Computed values

We ran ωB97M-V//r²SCAN+rVV10 on HfCl₄ on clean α-Al₂O₃(0001) (coverage 0.73 per nm², intact) (remark: not checked against measurements; at best metastable, as a reacted form is lower in r2SCAN+rVV10) and found that its adsorption energy (negative if bound) is -4.49 eV.
We ran r2SCAN on Zn_Al in tetragonal TiAlN₂ (I4₁/amd, No. 141) (an ordered alloy) (remark: not checked against measurements) and found that its E_sol(Zn), μ_Zn = E_bulk(Zn), μ_Al = E_bulk(Al) is 2.30 eV.
When the Co impurity in the Σ = 7 (0001) twist grain boundary of hcp ruthenium (substituting for Ru, 2.26 solute atoms per nm²) is calculated with r2SCAN (remark: the functionals differ on the solute's moment), the local magnetic moment on the Co solute is 1.80 μB.
When Al(C2H5)2Cp adsorbed on Al/Ni-terminated NiAl(110) is calculated with rev-vdW-DF2 (remark: some starts fell apart, so it may be short-lived), the ΔE_ZPE upon adsorption is -0.04 eV, the total net Bader charge summed over the adsorbate atoms is -0.70 e, the change in work function due to adsorption of one adsorbate per 1.64 nm² is -0.46 eV and the ω_max of the adsorbate (harmonic) is 3081 cm^-1.
We ran HSE06 on a C vacancy with 3 N in place of 3 Si beside it near the interface of SiO2 on the polar faces of 4H-SiC (3.8 Å into the 4H-SiC from interface 1, the Si face, (0001), of 4H-SiC against SiO2) (remark: one site in one model) and found that its net spin polarization N↑ − N↓ in charge state 0 is 1 μB and its Hirshfeld spin moment of the Si atom carrying the most spin, charge state 0 is 0.44 μB.
When the etch step (*Ge)SiCl3 + *Ge-Cl → *Ge-*Ge + SiCl4(g) (SiCl4 leaving, with a neighbour's Cl; once the site has reacted with 2 Cl2; Ge in place of three of the site's Si neighbours) on Si(100)-(2×1), with one Cl on each dimer atom (1.18 nm² cell) is calculated with HSE06-D3(BJ)//r²SCAN+rVV10 (remark: r2SCAN+rVV10 missed its lab check on barriers; includes the strain of a crowded layer), the activation energy is 0.46 eV.
We ran ωB97M-V/SMD//B3LYP-D4 with no outer waters on Bi(NH₃)₂(H₂O)₆³⁺ (aq) (dodecahedral, singlet) and found that its E(HOMO) is -10.660 eV, its LUMO energy level (E_LUMO, potentially a diffuse state) is 0.398 eV, its continuum-model energy of solvation is -1781.7 kJ mol⁻¹ and its molecular dipole moment referenced to the center of mass is 6.00 D.
When an isolated pair of neutral Na and Ag atoms (lowest electronic state found, relative to the separate atoms) is calculated with scalar-relativistic ωB97M-V (remark: not checked against measurements), the pair potential V(r) at r = 1.8 Å is 1.815 eV, the pair potential V(r) at r = 2 Å is -0.057 eV and the pair potential V(r) at r = 2.2 Å is -0.954 eV.
We ran ωB97X-D3(BJ) on gaseous La(tBu)Cl2 (name: (tert-butyl)dichlorolanthanum) and found that its central atom–ligand distance d(La–C) is 2.411 Å, its central atom–ligand distance d(La–Cl) is 2.623 Å, its smallest angle subtended at lanthanum by its carbon and chlorine neighbours is 110 degrees, its maximum C-La-Cl angle is 111 degrees and its Cl-La-Cl bond angle is 121 degrees.
We ran PBEsol on polar orthorhombic HfO₂ (space group 29) with a cation-site Si fraction of 6.25% ((001) film at -3% biaxial strain, one quasi-random Hf30Si2O64 cell, single domain, axis 1 the long one and 3 along the polarization as counted from fluorite) (remark: not checked against measurements; functionals disagree widely) and found that its out-of-plane d33,f of a substrate-clamped film is 0.27 pm/V.
We ran rev-vdW-DF2 with spin-orbit coupling on a 0°-aligned WS₂/WS₂ bilayer (bottom layer AbA, top layer BcB) (at +1% biaxial strain, sites lettered from the bottom, anions in capitals) (remark: not checked against measurements) and found that its vacuum-aligned VBM at Γ (upper-side vacuum) is -5.513 eV, its share of the VBM partial charge density in layer 1 from the bottom is 46 %, its share of the VBM partial charge density in layer 2 from the bottom is 54 %, its CBM energy at the K point referenced to the top-surface vacuum level is -4.350 eV, its share of the CBM partial charge density in layer 1 from the bottom is 100 % and its share of the CBM partial charge density in layer 2 from the bottom is 0.00 %.
When the gas-phase reaction Li(hfac) → Li + hfac (hfac: hexafluoroacetylacetonato) is calculated with a collision-limit estimate on r²SCAN-D4//PBE0-D3(BJ) (remark: not checked against measurements), the maximum possible log10 k∞ at 200 °C, k∞ in s⁻¹ is -40.0, the maximum possible log10 k∞ at 300 °C, k∞ in s⁻¹ is -29.9 and the maximum possible log10 k∞ at 400 °C, k∞ in s⁻¹ is -22.9.